| crystal | system | method | remark | result |
|---|---|---|---|---|
| the aqueous cleavage of the Si-O bond of Si(OH)3-OGe(OH)3 (a cluster model of SiGe's oxide) by OH⁻ | 3 further explicit waters, etchant at 1 mol/L, associative path | LC-ωPBE-D3(BJ)/SMD//B3LYP-D4 | this method missed its lab check; the change with temperature is unreliable | per-bond log10 TST rate (rate in s⁻¹) for 1 M etchant at T = 80 °C 5.7 |
| aqueous reaction of the OH⁻ ion with Ga(OH)2(H2O)–OSi(OH)3 (a molecular model of gallium silicate) to cleave the Ga–O linkage | 3 extra explicit H2O, [etchant] = 1 M, hydrolysis pathway | PBE0-D3(BJ)/SMD//B3LYP-D4 | this method missed its lab check; the change with temperature is unreliable; the metal has fewer neighbors than in many solids, so may react far more easily than its film; the metal may hold too few waters; ωB97M-V's barriers on metals are below measured ones; forms with a further bridge, which can be much lower, were left out | per-bond log10 TST rate (rate in s⁻¹) for 1 M etchant at T = 80 °C 3.7 |
| Ge-Si bond breaking by F⁻(aq) in SiGe modeled as a Ge(SiH3)(OH)2-SiH3 cluster | microsolvated by 4 extra waters, 1 mol/L etchant, associative route | PBE0-D3(BJ)/SMD//B3LYP-D4 | this method missed its lab check; the change with temperature is unreliable; ωB97M-V's barriers for Ge and SiGe are far above those from measured etch rates | per-bond log10 TST rate (rate in s⁻¹) for 1 M etchant at T = 80 °C -7.7 |
| the aqueous cleavage of the In-O bond of In(OH)F(H2O)-OIn(OH)2(H2O) (a cluster model of In2O3) by HCl | 3 further explicit waters, etchant at 1 mol/L, its parts already together, a path on which the metal first binds the new group | ωB97M-V/C-PCM//B3LYP-D4 | this method missed its lab check; the change with temperature is unreliable; the metal has fewer neighbors than in many solids, so may react far more easily than its film; the metal may hold too few waters; ωB97M-V's barriers on metals are below measured ones; forms with a further bridge, which can be much lower, were left out | log10 k (Eyring, per bond, k in s⁻¹, 80 °C, 1 M preassociated etchant) 3.8 |
| Si-N bond scission by aqueous H3PO4 in Si(NHSiH3)2(OH)-NHSiH3 (a model cluster for Si3N4) | microsolvated by 3 extra waters, 1 mol/L etchant, associative route | ωB97M-V/C-PCM//B3LYP-D4 | this method missed its lab check; the change with temperature is unreliable; the vibrations don't confirm a saddle; ωB97M-V's Si-N barriers are far below those from measured etch rates | per-bond log10 TST rate (rate in s⁻¹) for 1 M etchant at T = 80 °C 4.1; per-bond log10 TST rate (rate in s⁻¹) for 1 M etchant at T = 160 °C 3.6 |
| Si-N bond breaking by OH⁻(aq) in SiCN modeled as a Si(OH)3-NHSi(CH3)3 cluster | microsolvated by 3 extra waters, 1 mol/L etchant, associative route | LC-ωPBE-D3(BJ)/SMD//B3LYP-D4 | this method missed its lab check; the change with temperature is unreliable; ωB97M-V's Si-N barriers are far below those from measured etch rates | per-bond log10 TST rate (rate in s⁻¹) for 1 M etchant at T = 80 °C 2.6 |
| Ga-N bond breaking by OH⁻(aq) in GaN modeled as a Ga(OH)2(H2O)-NH2 cluster | 3 extra explicit H2O, [etchant] = 1 M, hydrolysis pathway | ωB97M-V/C-PCM//B3LYP-D4 | this method missed its lab check; the change with temperature is unreliable; the metal has fewer neighbors than in many solids, so may react far more easily than its film; the metal may hold too few waters; ωB97M-V's barriers on metals are below measured ones | per-bond log10 TST rate (rate in s⁻¹) for 1 M etchant at T = 80 °C 12.8 |
| the aqueous cleavage of the Si-Si bond of Si(OH)F-Si on an edge of a ten-atom cage cut from silicon and capped with H, as on a (100) face (a cluster model of silicon) by F⁻ | 3 further explicit waters, etchant at 1 mol/L, associative path | LC-ωPBE-D3(BJ)/SMD//B3LYP-D4 | this method missed its lab check; the change with temperature is unreliable | per-bond log10 TST rate (rate in s⁻¹) for 1 M etchant at T = 80 °C 3.5 |
| aqueous-phase Si–Si bond scission by water (aided by HF) in the Si(OH)3-SiH3 cluster model of Si | microsolvated by 3 extra waters, 1 mol/L etchant, associative route | DLPNO-CCSD(T)/CBS//B3LYP-D4 plus ωB97M-V/SMD solvation | this method missed its lab check; the change with temperature is unreliable | per-bond log10 TST rate (rate in s⁻¹) for 1 M etchant at T = 80 °C -6.5 |
| NH4⁺-assisted cleavage by F⁻ of the Si–O bond in a Si(OSiH3)F2-OSiH3 cluster representing SiO2 in water | extra explicit H2O: 3, etchant: 1 mol/L, preassociated, mechanism: associative | LC-ωPBE-D3(BJ)/SMD//B3LYP-D4 | this method missed its lab check; the change with temperature is unreliable | log10 k (Eyring, per bond, k in s⁻¹, 80 °C, 1 M preassociated etchant) 4.5 |
| aqueous reaction Si(NH2)2F-NHSiH3 + H3PO4 + H3O⁺ (Si–N cleavage, silicon nitride cluster model) | extra explicit H2O: 3, etchant: 1 mol/L, preassociated, mechanism: associative | r2SCAN-D4/SMD//B3LYP-D4 | this method missed its lab check; the change with temperature is unreliable; probably overstates the barrier, as another protonated group would leave first; ωB97M-V's Si-N barriers are far below those from measured etch rates | log10 k (Eyring, per bond, k in s⁻¹, 80 °C, 1 M preassociated etchant) 5.6; log10 k (Eyring, per bond, k in s⁻¹, 160 °C, 1 M preassociated etchant) 7.0 |